{"formula": "CoFeNi(001) surface", "sg": "Pnma", "case": "d_slab = 7.4 Å", "xc": "PET-OMat-S (machine-learned potential)", "surface formation energy [J/m2]": 2.4}
{"formula": "CoRuSc6", "sg": "I4/mmm", "case": "neutral scandium vacancy defect (4-fold site), 32-atom supercell, elemental reference states", "xc": "PBEsol", "E_form [eV]": 2.4}
{"formula": "CoNi5Pt", "sg": "R3m", "xc": "PET-OMat-S (machine-learned potential)", "wavenumber of the lowest-lying optical phonon at the Brillouin zone centre (negative if imaginary) [cm^-1]": 51.24}
{"formula": "CHfN2Zr2(001) surface", "sg": "I4/mmm", "case": "d_slab = 13.8 Å", "xc": "PET-OMat-S (machine-learned potential)", "surface formation energy [J/m2]": 1.0}
{"formula": "Al3Ga2N3P2", "sg": "R3m", "case": "indium-for-aluminum substitution (next to 1 N), substitution level 1/12", "xc": "r²SCAN", "unit cell dimension a [Å]": 3.409, "c-axis length [Å]": 42.95, "average distance from the dopant atom to the nearest neighboring atom [Å]": 2.164, "change in average atomic volume [%]": 1.388}
{"formula": "BaCuCrTe3", "sg": "P21/m", "case": "(010) surface, 8.4 Å film", "xc": "r²SCAN", "maximum local spin moment [Bohr magnetons]": 3.441}
{"formula": "CoRuV6", "sg": "Pm-3", "case": "nickel-for-cobalt substitution, substitution level 1/4", "xc": "MACE-MPA-0 (machine-learned potential)", "energy of substitution [eV]": 0.1}
{"formula": "Ge6Ir7Y4", "sg": "Im-3m", "case": "neutral antisite iridium on the yttrium sublattice, supercell of 34 atoms", "xc": "HISS", "near-Fermi-level density of states (DOS, window half-width ≈ 0.4 eV) [states/eV per atom]": 0.310}
{"formula": "Al2Fe25", "sg": "I4/mmm", "case": "middle pair", "xc": "LDA", "remark": "doubtful: it includes the strain energy of another functional's geometry", "defect–defect interaction energy (negative if attractive) [eV]": -12.31}
{"formula": "Cd2EuSb2(0001) surface", "sg": "P-3m1", "case": "d_slab = 7.4 Å", "xc": "PBEsol+SOC", "surface formation energy [J/m2]": 0.4}
{"formula": "Mg2NF", "sg": "I41/amd", "case": "(110) surface, 4.4 Å film", "xc": "PBEsol", "remark": "doubtful: the gap is so narrow that the bands may be crossed or inverted", "calculated energy gap [eV]": 0.0}
{"formula": "Co3Fe2Mn2(100) surface", "sg": "Imm2", "case": "d_slab = 6.1 Å", "xc": "PBEsol", "remark": "doubtful", "workfunction [eV]": 4.2}